r2SCAN+rVV10//rev-vdW-DF2 gives the surface reaction HCOOH(ads) → CHOH(ads) + O(ads) on Ru(0001) precovered with 1.3 ethylcyclopentadienyl groups per nm² (1.59 nm² cell) (remark: the same calculation in rev-vdW-DF2 missed its lab check on clean surfaces' barriers) an energy barrier for the surface reaction from the adsorbed initial state of 0.55 eV.